Relaxed structures from a DFT study of the ligand transfer F* + SiCl4 → Cl* + SiFCl3, which hands Cl to a top Hf atom (originally bonded to 5 F and 3 O; already with 1 Cl in place of as many F) on fluorinated monoclinic HfO2(-111), with 18.3 F per nm²

They can include metastable forms and reference structures, such as a clean host or a free molecule. Learned potentials proposed many of the starting structures, and made any amorphous part.

A slab (Cl5F47Hf36O48Si), relaxed in r2SCAN+rVV10 with the first 48 atoms held:
137
Lattice="11.8704 0 0 -4.9449 11.0328 0 0 0 27.5" pbc="T T F"
F 9.338 1.95 6.002
F 3.736 5.632 6
F -1.868 9.308 6
F 6.496 1.331 6.55
F 0.893 5.012 6.549
F 7.156 8.689 6.55
F 2.478 2.904 6.79
F 8.741 6.584 6.793
F 3.136 10.257 6.793
F -0.059 2.375 6.91
F 6.208 6.051 6.912
F 0.603 9.726 6.913
F 7.902 3.656 7.112
F 2.297 7.333 7.113
F -3.308 11.009 7.113
F 10.588 0.273 7.436
F 4.982 3.952 7.436
F -0.624 7.63 7.437
O 4.238 0.622 7.831
Hf 9.644 2.478 7.787
O -1.368 4.301 7.831
Hf 4.039 6.155 7.787
O 4.898 7.978 7.832
Hf -1.566 9.832 7.786
Hf 6.326 0.195 8.047
Hf 0.721 3.875 8.045
Hf 6.986 7.552 8.046
Hf 3.796 2.488 8.232
Hf -1.809 6.166 8.234
Hf 4.457 9.844 8.233
F 8.348 0.873 8.5
F 2.743 4.551 8.499
F -2.862 8.229 8.502
Hf 0.484 0.349 8.714
Hf 6.749 4.027 8.713
Hf 1.143 7.705 8.713
F 1.806 2.053 8.871
O 5.873 2.157 8.941
F 8.072 5.729 8.873
O 0.267 5.835 8.941
F 2.467 9.407 8.875
O 6.533 9.512 8.942
O -0.677 2.062 9.205
O 5.588 5.74 9.205
O -0.017 9.419 9.206
O 8.494 3.226 9.455
O 2.889 6.904 9.455
O -2.716 10.583 9.456
O 3.816 2.916 10.163
O -1.795 6.589 10.18
O 4.471 10.265 10.181
O 6.607 0.206 10.492
O 0.994 3.88 10.472
O 7.269 7.57 10.503
O 0.214 0.244 10.819
O 6.476 3.928 10.818
O 0.868 7.608 10.817
Hf 5.51 1.971 11.087
Hf -0.1 5.65 11.097
Hf 6.144 9.341 11.122
O 4.202 0.421 11.253
Hf -0.301 2.31 11.284
O -1.391 4.096 11.263
Hf 5.981 6.001 11.312
O 4.864 7.779 11.267
Hf 0.371 9.671 11.297
O 9.622 1.688 11.505
Hf 8.528 3.474 11.511
Hf 2.925 7.147 11.514
O -1.586 9.035 11.541
Hf -2.673 10.824 11.495
O 4.039 5.362 11.553
Hf 8.368 0.127 11.742
Hf 2.744 3.808 11.697
Hf -2.856 7.461 11.73
O 1.757 1.851 11.972
O 8.022 5.527 11.994
O 2.427 9.203 11.98
O 1.644 5.576 12.321
O 7.243 1.903 12.354
O -3.971 9.256 12.378
O 4.415 2.841 12.622
O -1.169 6.516 12.669
O 5.119 10.245 12.684
O -0.298 2.49 13.342
O 0.406 9.961 13.333
O 6.054 6.341 13.359
O 2.591 0.023 13.604
O 8.925 3.728 13.572
O 3.278 7.383 13.61
O 2.362 3.612 13.829
F 6.385 3.774 13.883
O -3.207 7.267 13.889
F 0.819 7.43 13.893
O 3.015 10.974 13.874
Hf 1.467 1.765 14.054
Hf 7.753 5.417 14.109
Hf 2.133 9.117 14.062
F 0.146 0.016 14.234
F 5.47 1.233 14.302
F -0.064 4.841 14.308
F 6.145 8.714 14.488
Hf 4.409 3.288 14.556
Hf -1.109 6.945 14.621
Hf -3.574 9.256 14.602
Hf 7.485 1.951 14.709
Hf 1.972 5.587 14.727
Hf 5.019 10.685 14.705
O -1.53 8.837 14.828
O 9.538 1.569 14.898
O 4.065 5.177 14.865
Hf -1.417 3.325 15.04
Hf 4.872 7.023 15.062
Hf -0.741 10.684 15.053
F -2.291 5.423 15.319
F 3.231 1.796 15.353
F 3.836 9.131 15.362
F 0.385 2.266 15.666
F 6.611 5.842 15.703
F 0.975 9.463 15.681
F 8.15 3.542 15.799
F 0.362 6.463 15.946
F 2.792 7.008 15.939
F -2.8 10.652 15.922
F 5.727 2.888 15.994
F 7.35 0.813 16.219
F 1.935 4.403 16.219
F 7.925 8.284 16.193
F 4.558 0.165 16.833
F 5.156 7.456 16.875
Cl 5.924 10.619 16.888
F -1.717 7.27 17.011
Cl -1.244 3.706 17.363
Si -2.213 7.341 18.548
Cl 8.009 6.221 18.693
Cl -2.537 9.275 18.95
Cl -0.694 6.616 19.636

A slab (Cl5F47Hf36O48Si), relaxed in r2SCAN+rVV10 with the first 48 atoms held:
137
Lattice="11.8704 0 0 -4.9449 11.0328 0 0 0 27.5" pbc="T T F"
F 9.338 1.95 6.002
F 3.736 5.632 6
F -1.868 9.308 6
F 6.496 1.331 6.55
F 0.893 5.012 6.549
F 7.156 8.689 6.55
F 2.478 2.904 6.79
F 8.741 6.584 6.793
F 3.136 10.257 6.793
F -0.059 2.375 6.91
F 6.208 6.051 6.912
F 0.603 9.726 6.913
F 7.902 3.656 7.112
F 2.297 7.333 7.113
F -3.308 11.009 7.113
F 10.588 0.273 7.436
F 4.982 3.952 7.436
F -0.624 7.63 7.437
O 4.238 0.622 7.831
Hf 9.644 2.478 7.787
O -1.368 4.301 7.831
Hf 4.039 6.155 7.787
O 4.898 7.978 7.832
Hf -1.566 9.832 7.786
Hf 6.326 0.195 8.047
Hf 0.721 3.875 8.045
Hf 6.986 7.552 8.046
Hf 3.796 2.488 8.232
Hf -1.809 6.166 8.234
Hf 4.457 9.844 8.233
F 8.348 0.873 8.5
F 2.743 4.551 8.499
F -2.862 8.229 8.502
Hf 0.484 0.349 8.714
Hf 6.749 4.027 8.713
Hf 1.143 7.705 8.713
F 1.806 2.053 8.871
O 5.873 2.157 8.941
F 8.072 5.729 8.873
O 0.267 5.835 8.941
F 2.467 9.407 8.875
O 6.533 9.512 8.942
O -0.677 2.062 9.205
O 5.588 5.74 9.205
O -0.017 9.419 9.206
O 8.494 3.226 9.455
O 2.889 6.904 9.455
O -2.716 10.583 9.456
O 3.816 2.914 10.166
O -1.795 6.589 10.169
O 4.47 10.268 10.183
O 6.608 0.209 10.501
O 0.999 3.872 10.468
O 7.262 7.57 10.491
O 0.214 0.246 10.82
O 6.475 3.925 10.818
O 0.87 7.608 10.814
Hf 5.511 1.973 11.091
Hf -0.093 5.643 11.078
Hf 6.142 9.342 11.121
O -1.389 4.095 11.249
O 4.204 0.422 11.263
Hf -0.302 2.308 11.288
Hf 5.977 5.999 11.311
O 4.864 7.778 11.266
Hf 0.37 9.67 11.301
O 9.621 1.69 11.513
Hf 8.531 3.481 11.515
Hf 2.924 7.147 11.514
O -1.588 9.035 11.539
Hf -2.674 10.822 11.501
O 4.037 5.36 11.555
Hf 8.366 0.128 11.748
Hf 2.742 3.806 11.701
Hf -2.868 7.464 11.707
O 1.76 1.849 11.98
O 8.011 5.531 11.989
O 2.425 9.204 11.985
O 1.64 5.571 12.316
O 7.248 1.911 12.367
O -3.975 9.258 12.372
O 4.413 2.845 12.628
O -1.167 6.516 12.626
O 5.117 10.239 12.689
O -0.298 2.49 13.344
O 0.399 9.941 13.342
O 6.045 6.334 13.365
O 2.591 0.01 13.616
O 8.959 3.781 13.572
O 3.287 7.382 13.603
O 2.356 3.616 13.841
F 6.386 3.776 13.887
O -3.204 7.271 13.851
F 0.826 7.413 13.89
O 3.007 10.971 13.88
Hf 1.464 1.761 14.059
Hf 7.751 5.426 14.122
Hf 2.133 9.107 14.07
F 0.149 0.012 14.228
F 5.46 1.222 14.305
F -0.09 4.851 14.3
F 6.165 8.705 14.51
Hf 4.405 3.29 14.561
Hf -1.127 6.936 14.554
Hf -3.576 9.245 14.624
Hf 7.469 1.94 14.722
Hf 1.946 5.587 14.737
Hf 5.022 10.691 14.703
O 9.526 1.575 14.893
O 4.035 5.176 14.901
O -1.53 8.815 14.863
Hf -1.425 3.331 15.055
Hf 4.86 7.018 15.056
Hf -0.744 10.668 15.073
F 3.225 1.8 15.357
F -2.314 5.499 15.386
F 3.848 9.13 15.355
F 0.378 2.269 15.668
F 6.595 5.841 15.709
F 0.983 9.473 15.689
F 8.141 3.557 15.777
F 2.728 7.043 15.916
F -2.8 10.634 15.94
F 5.726 2.88 15.993
F 0.264 6.489 15.951
F 7.346 0.81 16.234
F 1.859 4.432 16.238
F 8.016 8.194 16.187
F 4.562 0.182 16.838
F 5.112 7.446 16.874
Cl 5.953 10.605 16.87
Cl -1.282 3.691 17.37
Cl -1.256 7.809 18.065
F -3.552 9.493 18.75
Cl 7.639 6.634 18.955
Si -2.917 8.13 19.198
Cl -2.36 8.297 21.124
